Calculated properties

Compound; Space group; Method; Result
GaIrRhZr; I-4m2; r2SCAN meta-GGA; "unscreened Drude plasma energy 5.12 eV; minimum unscreened plasma energy over polarizations 2.06 eV; lowest volume plasmon energy E_p 15.47 eV; total solar absorptance of an opaque surface 44 %; VLT (10 nm film) 19 %; width of the hyperbolic region 1.26 eV"
Fe4HfZr3; P4/mmm; r2SCAN meta-GGA; "unscreened Drude plasma energy 3.78 eV; minimum unscreened plasma energy over polarizations 3.18 eV; lowest volume plasmon energy E_p 18.29 eV; total solar absorptance of an opaque surface 43 %; VLT (10 nm film) 20 %; width of the hyperbolic region 0.00 eV"
I8LiSn3; R-3m; r2SCAN+rVV10; "unscreened Drude plasma energy 1.24 eV; minimum unscreened plasma energy over polarizations 1.18 eV; lowest volume plasmon energy E_p 0.65 eV; transparency window width above the plasmon energy 0.51 eV; total solar absorptance of an opaque surface 78 %; VLT (10 nm film) 78 %"
Bi3Ca3Pt2; Cmcm; r2SCAN+rVV10; "unscreened Drude plasma energy 2.61 eV; minimum unscreened plasma energy over polarizations 2.19 eV; lowest volume plasmon energy E_p 12.49 eV; total solar absorptance of an opaque surface 53 %; VLT (10 nm film) 31 %; width of the hyperbolic region 0.00 eV"
AgAuIn3PtY3; P-6; r2SCAN meta-GGA; "unscreened Drude plasma energy 3.73 eV; minimum unscreened plasma energy over polarizations 2.49 eV; lowest volume plasmon energy E_p 12.40 eV; plasmonic quality factor −ε_1/ε_2 at 633 nm 0.07; total solar absorptance of an opaque surface 42 %; VLT (10 nm film) 26 %"
IrRhSi4Y2; Amm2; r2SCAN meta-GGA; "unscreened Drude plasma energy 5.10 eV; minimum unscreened plasma energy over polarizations 2.82 eV; lowest volume plasmon energy E_p 18.09 eV; plasmonic quality factor −ε_1/ε_2 at 633 nm 0.14; total solar absorptance of an opaque surface 42 %; VLT (10 nm film) 34 %"
Ca2Cu3Ge4Pd; P-4m2; r2SCAN meta-GGA; "unscreened Drude plasma energy 5.65 eV; minimum unscreened plasma energy over polarizations 4.34 eV; lowest volume plasmon energy E_p 14.67 eV; plasmonic quality factor −ε_1/ε_2 at 633 nm 1.3; total solar absorptance of an opaque surface 31 %; VLT (10 nm film) 44 %"
AuCu8Se6; R-3; r2SCAN meta-GGA; "unscreened Drude plasma energy 2.40 eV; minimum unscreened plasma energy over polarizations 1.60 eV; lowest volume plasmon energy E_p 16.73 eV; total solar absorptance of an opaque surface 63 %; VLT (10 nm film) 45 %; width of the hyperbolic region 0.00 eV"
Ni8P2Pd; P-1; r2SCAN meta-GGA; "unscreened Drude plasma energy 2.93 eV; minimum unscreened plasma energy over polarizations 2.54 eV; lowest volume plasmon energy E_p 17.46 eV; plasmonic quality factor −ε_1/ε_2 at 633 nm 0.30; total solar absorptance of an opaque surface 37 %; VLT (10 nm film) 26 %"
BNb2S; P6_3/mmc; r2SCAN meta-GGA; "unscreened Drude plasma energy 4.95 eV; minimum unscreened plasma energy over polarizations 4.22 eV; lowest volume plasmon energy E_p 22.43 eV; total solar absorptance of an opaque surface 44 %; VLT (10 nm film) 33 %; width of the hyperbolic region 0.00 eV"
PtRhSn2Sr; P4/nmm; r2SCAN meta-GGA; "unscreened Drude plasma energy 3.89 eV; minimum unscreened plasma energy over polarizations 2.96 eV; lowest volume plasmon energy E_p 12.45 eV; plasmonic quality factor −ε_1/ε_2 at 633 nm 0.70; total solar absorptance of an opaque surface 38 %; VLT (10 nm film) 35 %"
MgPt6B3; Cm; r2SCAN meta-GGA; "unscreened Drude plasma energy 3.49 eV; minimum unscreened plasma energy over polarizations 2.66 eV; lowest volume plasmon energy E_p 16.89 eV; plasmonic quality factor −ε_1/ε_2 at 633 nm 0.20; total solar absorptance of an opaque surface 39 %; VLT (10 nm film) 22 %"
Ni5Rh2Zn; Fmmm; r2SCAN meta-GGA; "unscreened Drude plasma energy 5.26 eV; minimum unscreened plasma energy over polarizations 5.04 eV; plasmonic quality factor −ε_1/ε_2 at 633 nm 0.66; total solar absorptance of an opaque surface 28 %; VLT (10 nm film) 19 %; width of the hyperbolic region 0.00 eV"
ScZnZr2; P4mm; r2SCAN meta-GGA; "unscreened Drude plasma energy 3.04 eV; minimum unscreened plasma energy over polarizations 1.93 eV; lowest volume plasmon energy E_p 14.73 eV; plasmonic quality factor −ε_1/ε_2 at 633 nm 0.13; total solar absorptance of an opaque surface 42 %; VLT (10 nm film) 27 %"
HfZrPt2; Amm2; r2SCAN meta-GGA; "unscreened Drude plasma energy 3.92 eV; minimum unscreened plasma energy over polarizations 3.30 eV; lowest volume plasmon energy E_p 13.89 eV; plasmonic quality factor −ε_1/ε_2 at 633 nm 0.08; total solar absorptance of an opaque surface 43 %; VLT (10 nm film) 29 %"
C2CaMn2; I4/mmm; r2SCAN meta-GGA; "unscreened Drude plasma energy 3.51 eV; minimum unscreened plasma energy over polarizations 1.24 eV; lowest volume plasmon energy E_p 7.79 eV; total solar absorptance of an opaque surface 56 %; VLT (10 nm film) 43 %; width of the hyperbolic region 0.00 eV"
HfInPd; P-62m; r2SCAN meta-GGA; "unscreened Drude plasma energy 2.53 eV; minimum unscreened plasma energy over polarizations 0.84 eV; lowest volume plasmon energy E_p 12.62 eV; total solar absorptance of an opaque surface 46 %; VLT (10 nm film) 17 %; width of the hyperbolic region 0.31 eV"
Au5Sb; Cmmm; r2SCAN meta-GGA; "unscreened Drude plasma energy 6.13 eV; minimum unscreened plasma energy over polarizations 5.56 eV; plasmonic quality factor −ε_1/ε_2 at 633 nm 0.77; total solar absorptance of an opaque surface 28 %; VLT (10 nm film) 23 %; width of the hyperbolic region 0.00 eV"
Ag3RhZn4; P4/mmm; r2SCAN meta-GGA; "unscreened Drude plasma energy 6.91 eV; minimum unscreened plasma energy over polarizations 6.01 eV; lowest volume plasmon energy E_p 11.29 eV; plasmonic quality factor −ε_1/ε_2 at 633 nm 1.5; total solar absorptance of an opaque surface 25 %; VLT (10 nm film) 38 %"
atokite (Pd3Sn); -; r2SCAN meta-GGA; "unscreened Drude plasma energy 2.17 eV; lowest volume plasmon energy E_p 21.37 eV; plasmonic quality factor −ε_1/ε_2 at 633 nm 0.37; total solar absorptance of an opaque surface 34 %; VLT (10 nm film) 16 %; avg. Im ε_inter for λ from 800 to 2500 nm 49"
Au4Pd; C2/m; r2SCAN meta-GGA; "unscreened Drude plasma energy 7.43 eV; minimum unscreened plasma energy over polarizations 6.91 eV; plasmonic quality factor −ε_1/ε_2 at 633 nm 0.57; total solar absorptance of an opaque surface 30 %; VLT (10 nm film) 32 %; width of the hyperbolic region 0.00 eV"
AuNi2Sc3; P4/mmm; r2SCAN meta-GGA; "unscreened Drude plasma energy 6.09 eV; minimum unscreened plasma energy over polarizations 5.54 eV; lowest volume plasmon energy E_p 12.60 eV; plasmonic quality factor −ε_1/ε_2 at 633 nm 0.17; total solar absorptance of an opaque surface 40 %; VLT (10 nm film) 50 %"
NiSnSb; Pmn21; r2SCAN meta-GGA; "unscreened Drude plasma energy 5.08 eV; minimum unscreened plasma energy over polarizations 3.32 eV; lowest volume plasmon energy E_p 15.77 eV; plasmonic quality factor −ε_1/ε_2 at 633 nm 0.07; total solar absorptance of an opaque surface 37 %; VLT (10 nm film) 13 %"
Zr2ZnP; Amm2; r2SCAN meta-GGA; "unscreened Drude plasma energy 3.71 eV; minimum unscreened plasma energy over polarizations 3.09 eV; lowest volume plasmon energy E_p 17.71 eV; total solar absorptance of an opaque surface 50 %; VLT (10 nm film) 32 %; width of the hyperbolic region 0.00 eV"
AlAu4Mg2Sn; R-3m; r2SCAN meta-GGA; "unscreened Drude plasma energy 6.62 eV; minimum unscreened plasma energy over polarizations 6.54 eV; lowest volume plasmon energy E_p 11.96 eV; plasmonic quality factor −ε_1/ε_2 at 633 nm 1.2; total solar absorptance of an opaque surface 21 %; VLT (10 nm film) 17 %"
Ag2Ge2Sr; I4/mmm; r2SCAN meta-GGA; "unscreened Drude plasma energy 5.35 eV; minimum unscreened plasma energy over polarizations 4.86 eV; lowest volume plasmon energy E_p 12.89 eV; total solar absorptance of an opaque surface 47 %; VLT (10 nm film) 44 %; width of the hyperbolic region 0.00 eV"
Mg4Rh5Zr; P4/mmm; r2SCAN meta-GGA; "unscreened Drude plasma energy 5.22 eV; minimum unscreened plasma energy over polarizations 4.96 eV; lowest volume plasmon energy E_p 14.44 eV; plasmonic quality factor −ε_1/ε_2 at 633 nm 0.25; total solar absorptance of an opaque surface 38 %; VLT (10 nm film) 32 %"
LaYMg6; R-3m; r2SCAN meta-GGA; "unscreened Drude plasma energy 4.00 eV; lowest volume plasmon energy E_p 11.13 eV; total solar absorptance of an opaque surface 40 %; VLT (10 nm film) 18 %; width of the hyperbolic region 0.00 eV; avg. Im ε_inter for λ from 800 to 2500 nm 25"
La3Rh2Si4Zn2; Immm; r2SCAN meta-GGA; "unscreened Drude plasma energy 3.46 eV; minimum unscreened plasma energy over polarizations 3.02 eV; lowest volume plasmon energy E_p 14.14 eV; total solar absorptance of an opaque surface 46 %; VLT (10 nm film) 24 %; width of the hyperbolic region 0.00 eV"
Ge2IrRuYb; I-4m2; r2SCAN meta-GGA; "unscreened Drude plasma energy 3.58 eV; minimum unscreened plasma energy over polarizations 3.21 eV; lowest volume plasmon energy E_p 15.72 eV; total solar absorptance of an opaque surface 50 %; VLT (10 nm film) 30 %; width of the hyperbolic region 0.00 eV"
BiLa6P2Te3; C2/m; r2SCAN+rVV10; "unscreened Drude plasma energy 2.38 eV; minimum unscreened plasma energy over polarizations 1.99 eV; lowest volume plasmon energy E_p 1.34 eV; transparency window width above the plasmon energy 0.00 eV; total solar absorptance of an opaque surface 64 %; VLT (10 nm film) 58 %"
Rh4Ir3Zn; C2/m; r2SCAN meta-GGA; "unscreened Drude plasma energy 4.01 eV; minimum unscreened plasma energy over polarizations 3.82 eV; plasmonic quality factor −ε_1/ε_2 at 633 nm 0.70; total solar absorptance of an opaque surface 23 %; VLT (10 nm film) 9 %; width of the hyperbolic region 0.00 eV"